DFT results

Task: estimate the PBE+D3 result for In2CaSi2 [P4mm, No. 99] (+2% biaxial strain in the (001) plane).
Answer: elastic strain energy 6.262 meV atom⁻¹ and direction-averaged in-plane stress σip (positive for tension) 1.791 GPa

Task: estimate the DFT-PBE result for AlSc2N3 [Immm] (+0.5% uniaxial strain along [001]).
Answer: elastic strain energy 0.301 meV atom⁻¹ and σ (uniaxial, tension positive) 1.960 GPa